crystal  functional  remark  P–V pair migration energy along [310] (Rh sites) [eV]  P–V pair migration energy along [-130] (Rh sites) [eV]  P interstitial(cy) migration barrier along [310] [eV]
grain-boundary diffusion of P in the fcc Rh Σ5 (001) twist boundary  DFT-r2SCAN  this method missed its lab check  0.88  0.88  1.12